Calculated properties

Crystal & Space group & Case & Method & Result \\
\hline
FeLa$_{2}$Te & R$\bar{3}$m & - & LAK & density of states within about 0.2 eV of the Fermi level 0.390 states/eV per atom; mean Fermi velocity 2.384 10⁵ m/s; spin polarisation near the Fermi level -44.63 %; largest spin moment on one atom 2.636 μB \\
Ta2CrRu & P4/mmm & - & OFR2 & density of states within about 0.2 eV of the Fermi level 0.330 states/eV per atom; mean Fermi velocity 3.997 10⁵ m/s \\
Al$_{2}$Ti$_{6}$C & Fm$\bar{3}$m & - & BEEF-vdW & density of states within about 0.2 eV of the Fermi level 1.236 states/eV per atom; spin polarisation near the Fermi level -34.21 %; largest spin moment on one atom 0.221 μB \\
V$_{2}$ZnSe$_{4}$ & C2/m & (001) plane strained biaxially by +0.5% & LDA & density of states within about 0.2 eV of the Fermi level 0.535 states/eV per atom \\